{"formula": "RbFeSe2", "sg": "I-4m2, No. 119", "xc": "LDA", "remark": "not the ground state; doubtful", "E_form [eV atom⁻¹]": -0.54}
{"formula": "CaSc2AlO", "sg": "P4/mmm, No. 123", "xc": "SevenNet-0 (machine-learned potential)", "elastic stiffness constant C44 [GPa]": 44.31, "ν_VRH": 0.280, "polycrystalline longitudinal sound velocity [km s⁻¹]": 6.913, "isotropic aggregate VS [km s⁻¹]": 3.822, "θD from elastic constants [K]": 478.3}
{"formula": "Ga2Al2As3Sb", "sg": "C2, No. 5", "case": "-3% biaxial strain in (001), no Poisson relaxation", "xc": "PBEsol", "remark": "without LO-TO splitting", "highest-frequency Γ mode without LO–TO splitting [cm⁻¹]": 380}
{"formula": "MgLa2FeSe6", "sg": "R-3, No. 148", "xc": "HSE06", "calculated Eg [eV]": 0.00}
{"formula": "Nb2Cr", "sg": "I4/mcm, No. 140", "xc": "HISS", "atomic volume [Å³/atom]": 16.2}
{"formula": "Sr2AuP", "sg": "Fm-3m, No. 225", "xc": "PBEsol", "bulk modulus [GPa]": 51}
{"formula": "TiNbSi2", "sg": "Pmc21", "xc": "PBEsol", "θD from elastic constants [K]": 588.3}
{"formula": "BaLaCuS3", "sg": "Cmcm, No. 63", "xc": "HSE06", "calculated Eg [eV]": 2.31}
{"formula": "Cd6ZnTe7", "sg": "R3m, No. 160", "xc": "r2SCAN", "lowest zone-center optical phonon frequency (negative if imaginary) [cm⁻¹]": 16.89}
{"formula": "Ca2InPN4", "sg": "Pmn21, No. 31", "xc": "r2SCAN", "hole effective mass (harmonic mean over directions) [m_e]": 2.155}
{"formula": "ZnCd3SeTe3", "sg": "Pmm2, No. 25", "xc": "HSE06", "calculated Eg [eV]": 1.49}
{"formula": "CuGe2As3", "sg": "Cc", "case": "on the lattice of CuSn2As3", "xc": "PBEsol", "lowest zone-center optical phonon frequency (negative if imaginary) [cm⁻¹]": 61.97}
{"formula": "PdNi", "sg": "Pm-3m, No. 221", "xc": "PET-OMat-S (machine-learned potential)", "atomic volume [Å³/atom]": 13.2}
{"formula": "PtPdNi2Si2", "sg": "P3m1, No. 156", "xc": "r2SCAN", "resistivity ρ at 300 K [uOhm cm]": 12.2}
{"formula": "In2Al2NSb3", "sg": "P-4m2, No. 115", "xc": "HSE06", "remark": "without LO-TO splitting", "highest-frequency Γ mode without LO–TO splitting [cm⁻¹]": 367}
{"formula": "TiSnS2Te2", "sg": "P3m1, No. 156", "xc": "HSE06+D3(BJ)", "density of states N(E) averaged over approximately EF ± 0.2 eV [states/eV per atom]": 0.167}